According to r2SCAN+rVV10, Sn2Na2CsCl7 [Imm2, no. 44] has a per-atom electron population of the occupied Cs(5p) states of 6.0, a VBM-referenced center of mass of the occupied Cs 5p partial DOS of -8.52 eV, a per-atom electron population of the occupied Sn(5s) states of 1.9, a VBM-referenced center of mass of the occupied Sn 5s partial DOS of -5.48 eV, a per-atom electron population of the occupied Sn(5p) states of 1.4 and a per-atom electron population of the occupied Cl(3p) states of 5.6.
According to DFT-r2SCAN, SnZnAg2Sr [Imm2, no. 44] has a per-atom electron population of the occupied Sn(5p) states of 3.7 and an occupied Sn 5p band center relative to the Fermi level of -2.53 eV.